Calculated properties

- Pca2_1 ZrO2 (111) slab in vacuum (2 cation layers), bulk P ∥ c, clean slab: r2SCAN+rVV10 (remark: this method missed its lab check) change from the bulk in the spacing between cation layers 1 and 2 (counted from the polarization's positive face) -1.0 %
- Pca2_1 HfO2 (101) slab in vacuum (8 cation layers), polarization along c, 2 F⁻ adsorbed on the positive surface and 2 O replaced by F on the negative surface per 36 Å² cell: r2SCAN+rVV10 (remark: not checked against measurements; it may have no barrier to the lower form; only metastable) change from the bulk in the spacing between cation layers 1 and 2 (counted from the polarization's positive face) -15.3 %, change from the bulk in the spacing between cation layers 2 and 3 (counted from the polarization's positive face) 6.4 %, change from the bulk in the spacing between cation layers 3 and 4 (counted from the polarization's positive face) -7.4 %, change from the bulk in the spacing between cation layers 4 and 5 (counted from the polarization's positive face) 3.1 %, change from the bulk in the spacing between cation layers 5 and 6 (counted from the polarization's positive face) -2.9 %, change from the bulk in the spacing between cation layers 6 and 7 (counted from the polarization's positive face) 1.8 %
- Pca2_1 Hf0.5Zr0.5O2 (011) slab in vacuum (8 cation layers), polar axis along c, alternating Hf and Zr planes, 3 H2O adsorbed on each surface and 1 H⁺ transferred from the positive to the negative surface per 37 Å² cell: r2SCAN+rVV10 (remark: not checked against measurements) change from the bulk in the spacing between cation layers 1 and 2 (counted from the polarization's positive face) -7.2 %, change from the bulk in the spacing between cation layers 2 and 3 (counted from the polarization's positive face) 3.1 %, change from the bulk in the spacing between cation layers 3 and 4 (counted from the polarization's positive face) -1.1 %, change from the bulk in the spacing between cation layers 4 and 5 (counted from the polarization's positive face) 0.5 %, change from the bulk in the spacing between cation layers 5 and 6 (counted from the polarization's positive face) -0.3 %, change from the bulk in the spacing between cation layers 6 and 7 (counted from the polarization's positive face) 0.8 %